DFT results

We ran r2SCAN+U+rVV10 on NbMnP₂O₆ [P-1, no. 2] and found that its mass per unit volume is 4.13 g/cm^3, its ΔE vs. competing phases is 128 meV per atom and its density of states at the Fermi energy is 0.02 per eV per atom.
We ran r²SCAN on Pd₂BaS₄ [P2₁/m, no. 11] and found that its mass per unit volume is 5.05 g/cm^3, its ΔE vs. competing phases is -24 meV per atom and its cohesive energy (E_coh) is 4.15 eV atom⁻¹.
When IrTi₂O₆ [P2₁/c, no. 14] is calculated with r2SCAN+U, the mass per unit volume is 6.79 g/cm^3, the ΔE vs. competing phases is 42 meV per atom and the density of states at the Fermi energy is 0.12 per eV per atom.
When BiAg₂GeO₅ [P-1, no. 2] is calculated with r2SCAN+rVV10, the mass per unit volume is 6.88 g/cm^3, the ΔE vs. competing phases is 100 meV per atom and the cohesive energy (E_coh) is 4.02 eV atom⁻¹.